Simulation summary

Calculations on a substitutional Ag dopant (AgNb) in body-centered cubic Nb with PBEsol (remark: this method makes the host too soft in shear; this method missed its lab check) yield a slope of the formation energy with tensile biaxial strain in the (110) plane of 6 meV/% and a slope of the formation energy with tensile strain under uniaxial stress along [100] of 4 meV/%.